Computed values

EuScGe [I4/mmm] was studied in r2SCAN, where its elastic shear modulus equals 37.8 GPa and its Young's modulus E equals 91 GPa. Sr3ZnAs2O9 [P-3m1] was studied in r2SCAN, where its elastic shear modulus equals 93 GPa and its Young's modulus E equals 231 GPa. Ca2Pt2Ge [C2/c] was studied in r2SCAN, where its elastic shear modulus equals 38 GPa and its Young's modulus E equals 100 GPa. Within r2SCAN, Mn2Pd3Sn [C2/m] is found to have an elastic shear modulus of 44 GPa and a Young's modulus E of 119 GPa.